Calculated properties

The complex formed by a Nb atom occupying a Hf lattice site and a F interstitial in m-hafnium dioxide (charge +1, spin 1/2, about C1 symmetry, nucleus: F with 2 O at 2.09 to 2.34 Å and 3 Hf at 2.23 to 2.42 Å, part of the defect, 2.09 Å from the atom with the most spin) was studied in r2SCAN on HSE06 geometries (remark: in a test radical the isotropic part was over 25% off the all-electron value), where its isotropic ¹⁹F hyperfine coupling a equals 325 MHz and its axial ¹⁹F hyperfine coupling b (A∥ = a + 2b) equals 189 MHz. Within LAK on r2SCAN geometries, an O atom (bonded to 2 In and 1 Ga at 1.81 to 2.23 Å) in amorphous In-Ga-Zn-O (In:Ga:Zn = 1:4:1) (defect-free, quenched sample 3) (remark: such values missed their lab check; a learned potential made the glass) is found to have a quadrupole coupling C_Q of ¹⁷O of 4.96 MHz. A La atom occupying an In lattice site in ordered In₀.₅Al₀.₅P (P4̄m2) was studied in r²SCAN, where its distance from the La atom to its nearest neighbour, P (charge 0) equals 2.79 Å and its displacement of the La atom from the lattice site (charge 0) equals 0.07 Å. The band of the O-H stretch of hydrogen-bonded OH bonded to Si (one mode per cell) at the reacting site after the step O-H* + O-HfBr3* → (O)2HfBr2* + HBr (earlier: HfBr4 binds at O-H and loses Br as HBr) on amorphous SiO₂ surface with 4.1 OH groups per nm² (1.5 nm² cell) was studied in r2SCAN+rVV10 (remark: one small patch, and a learned potential made the glass; the product may have lower forms), where its mean length of the stretching bonds equals 0.972 Å, its Cartesian force constant between the bond's two atoms (along the bond) equals 44.1 eV/Å² and its hydrogen-bond length from H to O equals 1.80 Å. Re on In's site in InAl7N8 (Cm) (an ordered alloy) was studied in G0W0 from r2SCAN + r2SCAN relaxation energies (remark: spin-orbit coupling matters here, and is left out; less sure for a partly filled d or f shell; the host's gap may be too narrow; not converged with the cell's size; not checked against measurements), where its transition level above valence band (+1/0) equals 3.56 eV. The complex formed by a Hf atom occupying a Ga lattice site and a Zn atom occupying a Ga lattice site in beta-gallia (charge +1, spin 1/2, on the Ga site with 4 O at a mean 1.84 Å and the Ga site with 6 O at a mean 2.00 Å, about C1 symmetry, nucleus: Ga with 4 O at 1.81 to 1.90 Å, 1.9 Å from the atom with the most spin) was studied in DD-PBE0 on HSE06 geometries (remark: the isotropic part lacks core polarization), where its isotropic ⁶⁹Ga hyperfine coupling a equals -63.4 MHz and its axial ⁶⁹Ga hyperfine coupling b (A∥ = a + 2b) equals -0.92 MHz. O_i point defect near the interface of a-Al₂O₃ on a-In₃GaZn₂O₈ (3.4 Å into the amorphous In3GaZn2O8 from interface 2, bonded to 1 In + 1 O + 1 Zn at charge 0, bonded to 1 In + 2 Zn at charge -2) was studied in HSE06 (remark: one site in one model; shallow levels aren't counted; the defect moves or rebonds away from this site; its depth differs with its charge), where its stable charge with the Fermi level at the VBM of amorphous In3GaZn2O8 equals 0.00 e and its stable charge with the Fermi level at the CBM of amorphous In3GaZn2O8 equals -2 e. The complex formed by a Mg atom occupying a Zn lattice site and a N atom occupying an O lattice site in indium gallium zinc oxide (P2/m) (with its cations ordered, on the O site with 2 Ga + 2 Zn neighbours at a mean 1.99 Å, net spin 1 μB at charge +2 and 0 μB at charge +1, in a metastable form at charge +1) was studied in HISS + one-dimensional multiphonon theory with HSE06 coupling (remark: one charge is never the lowest (negative U); the pair isn't bound at some charges; such values missed their lab check badly, and real capture can be far faster), where its direct multiphonon capture cross-section at 300 K (hole capture at charge +1) equals 7.8e-20 cm². Within LC-ωPBE-D3(BJ)/SMD//B3LYP-D4, the SiF₃-C₂H₅ cluster (modelling a low-k film, as deposited or after a plasma) undergoing Si-C bond cleavage by F⁻ in water (3 further explicit waters, etchant at 1 mol/L, associative path) (remark: this method missed its lab check) is found to have a Gibbs energy of the reactant complex relative to the separated reactants (25 °C) of 39.9 kJ/mol, a Gibbs energy of the first transition state relative to the separated reactants (Si-F forms and Si-O forms, 25 °C) of 94.2 kJ/mol, a Gibbs energy of the intermediate relative to the separated reactants (adduct, 25 °C) of 32.1 kJ/mol, a Gibbs energy of the second transition state relative to the separated reactants (Si-C breaks and H transfer, 25 °C) of 129.6 kJ/mol and a Gibbs energy of the product complex relative to the separated reactants (25 °C) of -98.9 kJ/mol. O₃ adsorbed on the clean ZrN(100) surface (coverage 0.73 per nm², intact) was studied in vdW-DF2 (remark: at best metastable, as a reacted form is lower in r2SCAN+rVV10), where its shortest bond from adsorbate O to surface Zr equals 2.30 Å. Within r²SCAN, an O atom (bonded to 2 In and 1 Zn; 3.39 Å from the defect) at an O vacancy (charge 0; the missing O was bonded to 3 In and 1 Ga; nearest metals Ga at 1.5 Å, In at 2.2 Å, In at 2.2 Å, In at 2.8 Å and In at 3.6 Å) in amorphous In-Ga-Zn-O (In:Ga:Zn = 10:1:1) (remark: not checked against measurements; a learned potential made the glass; the structure isn't a minimum in HSE06; includes a lasting rearrangement of the glass; with the core hole its sign may differ) is found to have an initial-state O 1s binding-energy shift (relative to its element's mean in the defect-free film) of -0.08 eV and an initial-state O 1s binding-energy shift (relative to the same atom without the defect) of 0.05 eV. Within LAK ΔSCF on r2SCAN geometries, an O atom (neighbours Ga at 1.83 Å (which has 4 O), Ga at 1.86 Å (4 O), Zn at 1.99 Å (4 O)) in amorphous In-Ga-Zn oxide (In:Ga:Zn = 1:3:2) (defect-free, quenched sample 8) (remark: not checked against measurements; a learned potential made the glass) is found to have a core-level O 1s binding-energy shift (relative to its element's mean in the defect-free film) of 0.20 eV.